{"formula": "Zn2TiO4", "sg": "Imma", "case": "neutral Zn vacancy (6-fold site), 28-atom cell, from the pure elements", "xc": "PET-OMat-S+D3(BJ) (machine-learned potential)", "E_f [eV]": 4.6}